WC run on ScInGaAl (space group Pmmm) (remark: doubtful) finished: avg. Fermi velocity vF = 5.903 10⁵ m/s